Task: estimate the r²SCAN+rVV10 shifted to the HSE06 gap result for K2AcUS4 (space group P2/m).
Answer: refractive index at long wavelengths 2.40, electronic permittivity 5.75, refractive index at 589 nm 1.96, birefringence at long wavelengths 0.524, birefringence at 589 nm 0.298 and onset of direct absorption at 1 per μm 1.02 eV

Q: What does r²SCAN shifted to the HSE06 gap+SOC give for K5NpO4(O2)2 (space group I-4)?
A: The refractive index at long wavelengths is 1.87, the electronic permittivity is 3.48, the refractive index at 589 nm is 2.01, the birefringence at long wavelengths is 0.082, the birefringence at 589 nm is 0.319 and the onset of direct absorption at 1 per μm is 2.54 eV.